According to PBEsol on rescaled r2SCAN geometries, a carbon interstitial defect in nickel disilicide (NiSi2) (Fm-3m) (CH4 and H2 partial pressures of 1 bar each, compound formation neglected) (remark: not checked against measurements) has a log10 of the carbon solubility (atoms per host atom) at 100 °C of -52.3, a log10 of the carbon solubility (atoms per host atom) at 400 °C of -26.3 and a log10 of the carbon solubility (atoms per host atom) at 800 °C of -14.0.
At the RPBE on rescaled r2SCAN geometries level, one carbon atom captured by a single vacancy in tungsten (W) (Pm-3n) (minimum-energy W site, vacancies in thermal equilibrium, CH4 and H2 each at 1 bar, with no compound allowed to form) (remark: not checked against measurements) shows a log10 of the carbon solubility (atoms per host atom) at 100 °C of -56.6, a log10 of the carbon solubility (atoms per host atom) at 400 °C of -28.6 and a log10 of the carbon solubility (atoms per host atom) at 800 °C of -15.4.